DFT results

- AsP$_{5}$, antimony replacing phosphorus (site 2 of 5) in a sheet, site fraction 1/25: r²SCAN a-axis length 3.367 Å, lattice parameter b 14.39 Å, thickness between the outermost atoms 3.187 Å, average distance from the impurity site to the 3 nearest atoms 2.558 Å, relative change in area per atom 1.124 %
- β-BiF$_{3}$ (100) surface, t$_{film}$ = 6.5 Å: AM05 ionization energy 7.58 eV
- BaSbAs (010) surface [P2$_{1}$/m], t$_{film}$ = 8.5 Å: PBEsol (remark: doubtful) density of states within about 0.2 eV of the Fermi energy 0.467 states/eV per atom
- Pd$_{2}$Al [Pnma], iron replacing palladium (site 2 of 2), site fraction 1/16: vdW-DF2 density of states within about 0.4 eV of the Fermi energy 0.415 states/eV per atom, spin polarization near E$_{F}$ -19.95 %, net spin magnetic moment per cell 2.952 μ_B, largest local spin magnetic moment μ$_{spin}$ 2.780 μ_B